{"formula": "a-Ge16Sb16Se68 (at.%)", "xc": "r2SCAN with HSE06's shift", "remark": "a learned potential made the glass", "index of refraction (n) for 1550 nm light": 2.727}
{"formula": "a-(Al2O3)0.527(TiO2)0.244(HfO2)0.229", "xc": "r²SCAN", "remark": "a learned potential made the glass", "ε_s": 12.6}
{"formula": "a-Hf0.68Ba0.19Al0.13O1.042N0.468", "xc": "r2SCAN with HSE06's shift", "remark": "a learned potential made the glass", "theoretical optical band gap (Tauc) [eV]": 3.76, "index of refraction (n) for 633 nm light": 2.150}
{"formula": "a-(Ta2O5)0.429(BaO)0.571", "xc": "r²SCAN", "remark": "a learned potential made the glass", "ε_s": 14.0}
{"formula": "a-(HfO2)0.773(Al2O3)0.097(SiO2)0.091(Y2O3)0.04", "xc": "r²SCAN", "remark": "a learned potential made the glass", "ε_s": 15.1}
{"formula": "a-(Ta2O5)0.86(La2O3)0.14", "xc": "r2SCAN+rVV10", "remark": "a learned potential made the glass", "material density [g cm⁻³]": 7.230, "elastic modulus (E) [GPa]": 79.2, "average number of nearest neighbors per cation": 5.79, "average distance between bonded atoms [Å]": 2.057, "energy of formation from the elements [eV per atom]": -3.12}
{"formula": "a-Si0.72Ca0.17Y0.11O1.291N0.323", "xc": "r2SCAN+rVV10", "remark": "a learned potential made the glass", "material density [g cm⁻³]": 3.004, "elastic modulus (E) [GPa]": 100, "average number of nearest neighbors per cation": 4.58, "average distance between bonded atoms [Å]": 1.928, "energy of formation from the elements [eV per atom]": -2.74}
{"formula": "amorphous In–Sn–Al–Hf–O (14 at.% In, 13.2 at.% Sn, 6.6 at.% Al, 2.9 at.% Hf and 63.2 at.% O)", "xc": "r²SCAN", "remark": "a learned potential made the glass", "ε_s": 14.5}
{"formula": "amorphous Ta71Al29 oxide", "xc": "r²SCAN", "remark": "a learned potential made the glass", "ε_s": 14.2}
{"formula": "a-(Ta2O5)0.258(HfO2)0.34(ZrO2)0.302(GeO2)0.101", "xc": "r²SCAN", "remark": "a learned potential made the glass", "ε_s": 18.6}
{"formula": "Fe61Hf20B19 metallic glass (at.%)", "xc": "r²SCAN", "remark": "a learned potential made the glass", "material density [g cm⁻³]": 9.607, "average distance between bonded atoms [Å]": 2.592, "energy of formation from the elements [eV per atom]": -0.0496}
{"formula": "a-In2O3–ZnO–SnO2 (22.7 mol% In2O3, 41.7 mol% ZnO, 35.6 mol% SnO2)", "xc": "r2SCAN with HSE06's shift", "remark": "a learned potential made the glass", "index of refraction (n) for 633 nm light": 2.103}